AlInSb2 (P-4m2); DFT (r2SCAN); average volume per atom 32.2 Å^3/atom
SiGe (Cm); Tersoff (force field); average volume per atom 21.3 Å^3/atom
ZrSiS4 (R-3m); DFT (PBEsol); average volume per atom 17.2 Å^3/atom
Nb5O12 (C2); DFT (PBE); average volume per atom 16.9 Å^3/atom
In2BAlN4 (I-4); PET-MAD-S 1.6 (machine-learned potential); average volume per atom 11.1 Å^3/atom
Ti2ScKO6 (Amm2); SevenNet-0 (machine-learned potential); average volume per atom 12.2 Å^3/atom
Ga4Se3S (P3m1); PBE+D3(BJ); average volume per atom 23.9 Å^3/atom
Ni5Co4Fe2Mn (Pmm2), +1.6% (001) biaxial strain; MACE-MPA-0 (machine-learned potential); average volume per atom 11.4 Å^3/atom
MoVS4 (P-6m2), +2% biaxial strain in the (0001) plane; PBE+D3(BJ); average volume per atom 17.4 Å^3/atom
NbHf5N6 (C2/m), +1.5% (001) biaxial strain; DFT (PBE); average volume per atom 11.8 Å^3/atom
WTaCN (R3m), under uniaxial strain of +3% in the [0001] direction; DFT (PBEsol); average volume per atom 10.8 Å^3/atom
Fe3CoB2 (Fmm2), +1.6% biaxial strain in the (010) plane; PET-OMat-S (machine-learned potential); average volume per atom 9.1 Å^3/atom